DFT results

Task: estimate the r2SCAN result for orthorhombic ordered HgSi₀.₂₅Ge₀.₇₅ [Pmm2].
Answer: density 8.026 g/cm³, mean distance to the nearest neighbour 2.587 Å, lattice constant a 3.852 Å, lattice constant b 3.913 Å, lattice constant c 14.39 Å and mean distance from the Hg site to its 4 nearest neighbours 2.846 Å

Q: What does r2SCAN give for tetragonal FeSi₂ [I4/mmm]?
A: The density is 5.181 g/cm³, the mean distance to the nearest neighbour is 2.406 Å, the lattice constant a is 3.149 Å, the lattice constant c is 7.242 Å and the shortest distance from Fe to another atom is 2.422 Å.
In experiments on FeSi2 (Cmce), the density is 4.74 g/cm³.